[r2SCAN+rVV10 shifted to the HSE06 gap] C18H6F10 [P-1]: refractive index n for 589 nm light polarised at 44° to the c axis = 1.47, RI at 589 nm (vibration direction 35° from b) = 1.87, RI at 589 nm (vibration direction 55° from b) = 4.21